Computed values

compound, space group, functional, shear modulus μ [GPa], elastic modulus [GPa]
Mg₁₄Ag₁₃, Pm3̄m, r2SCAN meta-GGA, 34, 88
ScV2O6, P21/m, r2SCAN+U, 25, 66
Y₄In₂O, I4/mmm, r2SCAN meta-GGA, 44, 110
NbRu₁₅B₂₄, P3m1, r2SCAN meta-GGA, 191, 475
mercury pyroantimonate, Fd3̄m, DFT (PBEsol), 73, 190
Li₃GdP₂, P3̄m1, r2SCAN meta-GGA, 55, 128
Li2ZrO3, C2/m, r2SCAN meta-GGA, 45, 117
zircon-type terbium(III) arsenate, -, r2SCAN+rVV10, 60, 158
TlCuHfSe₃, Pnma, r2SCAN+rVV10, 22, 55
Ba₂SnSb₃, Pnma, r2SCAN+rVV10, 16, 40
strontium scandate, Pnma, r2SCAN meta-GGA, 90, 227
RuB₂₆N₂₇, Cm, r2SCAN+rVV10, 94, 231
Na₂Cd₃Cl₈, R3̄m, r2SCAN+rVV10, 9, 24
TmCoGe, Pnma, r2SCAN meta-GGA, 72, 175
ZrNiPb, F4̄3m, r2SCAN+rVV10, 72, 183
Y₅Au₂Si₂, Cmce, r2SCAN meta-GGA, 20, 55